Calculated properties

When one impact of a neutral 25 eV Ar atom on bare (100) face of Si with tilted dimers in p(2×2) periodicity (perpendicular incidence, nominal impact point 0.1 Å from the topmost Si, incidence axis 0.10 Å from Si in the top layer and 1.82 Å from Si 1.4 Å below that layer, Ts = 0 K) is calculated with DFT-r2SCAN (remark: not checked against measurements; one trajectory, not a mean), the permanent energy change of the relaxed substrate and any sputtered or scattered species at rest, referenced to the unbombarded substrate and free projectile is 3.35 eV.

We ran PBEsol on r2SCAN geometries on one impact of a neutral 35 eV Ar atom on fluorinated monoclinic HfO2(-111), with 18.3 F per nm² (incident along the normal, aimed at a point 0.1 Å from the middle of the widest gap between the top atoms, on a line that passes 1.73 Å from F 1.0 Å above the top and 1.85 Å from F 0.3 Å above the top, slab at 0 K) (remark: not checked against measurements; one trajectory, not a mean; too near zero to tell its sign) and found that its permanent energy change of the relaxed substrate and any sputtered or scattered species at rest, referenced to the unbombarded substrate and free projectile is 0.04 eV.